Sc2PBr2Cl (Pmmm) by PBE+rVV10L -> computed electronic band gap 0.00 eV
Sr2CuO3 (Immm), (001) surface, 6.3 Å film by r2SCAN meta-GGA -> work function φ 1.95 eV
Ge3C (P3m1), neutral Ge vacancy (site 5 of 6), 32-atom cell by GFN1-xTB (tight binding) -> density of electronic states g(E) within roughly 0.4 eV on either side of the Fermi level 0.216 states/eV per atom
GeMgO2(001) surface (Pnma, #62), 5.0 Å film by DFT (PBEsol) -> conduction band minimum below the vacuum level 3.04 eV
manganese aluminum germanide, (100) film, about 8 Å thick by DFT (PBEsol) -> length of lattice vector a 3.847 Å, b-axis lattice constant 5.835 Å, mean NN distance 2.479 Å, thickness between the outermost atoms 6.108 Å
HgZnS2 (P3m1), In substituting for Zn, 1 in 9 by r2SCAN meta-GGA -> computed largest energy gap near the Fermi level 0.659 eV, computed energy separation between the highest filled and lowest empty states 0.000 eV
Se2Sn3Te(100) surface (Immm, #71), 4.4 Å film by r2SCAN meta-GGA -> valence band maximum below the vacuum level 4.58 eV
tetragonal tungsten trioxide(100) surface (P4/ncc, #130), 13.4 Å film by DFT (PBE) -> surface energy per unit area 0.79 J m⁻²
O4Pb3Sn (Pmm2, #25) by DFT (PBE) -> computed min. direct gap 2.151 eV
Ga6SSeTe4, sheet by DFT (PBEsol) -> max. Γ phonon freq. (computed cell) 315.0 cm^-1, mixing energy relative to isostructural Ga3Te2Se and Ga3Te2S sheets 0.221 meV per atom
CNNb2 (R-3m, #166), Zr replacing Nb, 1 in 14 by DFT-LDA -> density of electronic states g(E) within roughly 0.4 eV on either side of the Fermi level 0.332 states/eV per atom
AlAs4Ga5P2 (Pm, #6), neutral vacant As site (site 2 of 4), 24-atom cell, from the pure elements by DFT (PBE) (remark: doubtful: it includes the strain energy of another functional's geometry) -> formation energy 2.61 eV
Li2MnO2 (P-3m1) by PBE+U -> max. atomic spin moment m_s 4.493 Bohr magnetons
AsAu2O8Sb (C2, #5) by MACE-MPA-0+D3(BJ) (machine-learned potential) (remark: doubtful: it relaxed to a cell whose proportions differ from the given one's by over 8%) -> E_form -0.83 eV per atom
chromium (Im-3m, #229), vanadium at a substitutional site, 12.5% V by DFT (PBE) (remark: doubtful) -> length of lattice vector a 2.863 Å, mean distance between the dopant and its 8 nearest neighbours 2.480 Å, atomic volume change ΔΩ/Ω_0 1.645 %
ordered TiCoSb0.75As0.25 (P-43m, #215) by DFT (PBEsol) -> S-wave velocity of the polycrystalline material 3.354 km/s, Debye temperature (elastic) 442.6 K